Task: estimate the r2SCAN meta-GGA result for Ba2CaOsO6 (space group Fm-3m).
Answer: shear modulus 62 GPa and E 159 GPa

Task: estimate the r2SCAN meta-GGA result for Ti3TlN (space group Cmcm).
Answer: shear modulus 75 GPa and E 192 GPa